First-principles data

DFT-PBEsol run on sulvanite copper niobium sulfide, Ir_Nb center, 1 out of 4 finished: substitution energy E_sub = 4.9 eV
DFT-HSE06 run on InGaSSe, sheet finished: computed maximum bandgap in the neighbourhood of the Fermi energy = 2.926 eV, computed HOMO-LUMO gap = 2.926 eV
DFT-PBEsol run on W2GeSi3 (Cmmm), neutral H_i center, periodic cell with 24 atoms finished: density of states within about 0.4 eV of the Fermi energy = 0.170 states/eV per atom
DFT-PBEsol run on Cs2HgGeCl6 (Amm2), neutral V_Cs center, periodic cell with 30 atoms finished: density of states within about 0.4 eV of the Fermi energy = 0.109 states/eV per atom
DFT-PBE run on PbSi2Ge3 (010) surface (Imm2), 6.1 Å thick layer finished: density of states within about 0.2 eV of the Fermi energy = 0.294 states/eV per atom
DFT-PBEsol run on Ta4C3N (Fmm2) finished: density of states within about 0.4 eV of the Fermi energy = 0.633 states/eV per atom, alloy formation enthalpy from the P-6m2 parent compounds TaC and TaN = -20.45 meV per atom
HSE06@PBE run on MgZnF4 (I41md) finished: computed energy band gap = 7.3 eV
SCAN run on HfSSe, neutral V_Hf center (next to 4 S and 2 Se) in a sheet, periodic cell with 27 atoms (remark: doubtful) finished: electron affinity = 4.8 eV
DFT-r2SCAN run on SrCd2Sb2, thin film exposing the (11-20) face, thickness: approx. 9 Å finished: ionization energy = 4.1 eV
DFT-r2SCAN run on tantalum(IV) carbide (I4/mmm), neutral V_C center, -1.6% biaxial strain in the (001) plane, 32-atom supercell finished: density of states within about 0.4 eV of the Fermi energy = 0.302 states/eV per atom
Stillinger-Weber (force field) run on Cd2HgSSe2 (100) surface (Imm2), 8.5 Å thick layer finished: surface energy σ = 0.7 J/m²
DFT-PBE run on germanium(II) sulfide, 2D sheet finished: unit-cell parameter a = 3.685 Å, b-axis lattice constant = 4.370 Å, mean nearest-neighbor separation = 2.416 Å, thickness d from the bottommost to the topmost atom = 2.542 Å, S–neighbour distance averaged over the 3 closest atoms = 2.460 Å
DFT-PBE run on Ga2AlPAs2 (P3m1), neutral Ga-on-As antisite (next to 4 Ga), 24-atom cell finished: average outward breathing displacement of the defect's nearest neighbours = 0.018 Å, greatest distance moved by any host atom = 0.058 Å
MS2 run on GeSb2Se2Te2 (R3m) (remark: doubtful: it includes the strain energy of another functional's geometry) finished: formation energy per atom = -0.1 eV per atom
MACE-MPA-0 (machine-learned potential) run on Sn3GeO8 (Cmmm), neutral V_Sn center (site 1 of 2), 24-atom host supercell, chemical potentials taken from the elemental phases finished: E_form = 11.3 eV
MACE-MPA-0 (machine-learned potential) run on B2 NiMn (Pm-3m), (110) surface, 10.1 Å film finished: surface energy σ = 1.7 J/m²